First-principles data

compound & functional & remark & result \\
\hline
film of Cr (110) on polar orthorhombic hafnia-structured ZrO$_2$ (100) & r²SCAN+rVV10 with HSE06 band edges & - & Schottky barrier Φ$_n$ 1.28 eV \\
Pbcn FeAl3Si2(001) on Pnma SrSnO3(101), fit 2 & r²SCAN+rVV10 with HSE06 band edges & this method failed a lab check: a barrier's change between two metals on one substrate & Schottky barrier Φ$_n$ -0.235 eV; Schottky barrier Φ$_p$ 3.81 eV \\
MgSb$_2$O$_6$ (101) (P4$_2$/mnm) covered by LaCu$_2$ (10$\bar{1}$0) (P6/mmm) & r²SCAN+rVV10 & this method failed a lab check: work of separation & W$_{sep}$ 3.53 J m-2 \\
PrSF (001) (P4/nmm)/Si (100) (Fd$\bar{3}$m) heterointerface, lattice match 3 & r²SCAN+rVV10 with HSE06 band edges & 4f levels left out & band offset VBM(film) − VBM(substrate) -1.67 eV; band offset CBM(film) − CBM(substrate) -0.712 eV \\